Simulation summary

Compound	Symmetry	System	Method	Volume [Å³ per atom]
Co₇Ni	Pmm2	-	PET-OMat-S (machine-learned potential)	10.8
LiYTe2	R3m	-	DFT-r2SCAN	37.3
Ag₅NiSn₂	Pmm2	-	LAK	19.5
Pb₄SnSe₅	I4/mmm	(001) in-plane biaxial strain of +0.8%	GFN1-xTB (tight binding)	25.6